r²SCAN+rVV10//rev-vdW-DF2 predicts that the surface reaction HCOOH* → CHOH* + O* over Rh(111) in the presence of 1.9 adsorbed acac groups per nm² (1.57 nm² cell, acac: acetylacetonate) (remark: the same calculation in rev-vdW-DF2 missed its lab check on clean surfaces' barriers; the barrier may be too high, as the path starts above the reactants' lowest state; the slab's lower magnetic state isn't used) has an E_TS − E_IS, with the adsorbed reactant as initial state of 1.13 eV, a reverse reaction barrier with respect to separately adsorbed products of 1.01 eV and an E_a,app (from the gas-phase reactant) of 0.12 eV.

r²SCAN+rVV10//rev-vdW-DF2 predicts that decomposition of adsorbed (CH3)2NNH2 to adsorbed N(CH3)2 and adsorbed NH2 on Ru(0001) with 5.9 preadsorbed Cl atoms per nm² (simulation cell of 1.02 nm² in the surface plane) (remark: the same calculation in rev-vdW-DF2 missed its lab check on clean surfaces' barriers) has an E_TS − E_IS, with the adsorbed reactant as initial state of 0.67 eV and a difference in gas-referenced transition-state energy between the covered and clean surfaces (covered − clean) of 0.67 eV.